Computed values

With r2SCAN+rVV10, we obtain for Sb-substituted polar orthorhombic Hf<sub>0.5</sub>Zr<sub>0.5</sub>O<sub>2</sub> with Sb on 6.25% of cation sites and 1.56% of the O sites vacant to compensate it (cell and ions relaxed to zero stress, single Hf<sub>15</sub>Zr<sub>15</sub>Sb<sub>2</sub>O<sub>63</sub> SQS cell) an effective number of nearest neighbors of Sb of 5.0, an average length of bonds to Sb of 2.169 Å, an effective number of nearest neighbors of Hf of 6.7, an average length of bonds to Hf of 2.129 Å, an effective number of nearest neighbors of Zr of 6.6 and an average length of bonds to Zr of 2.144 Å.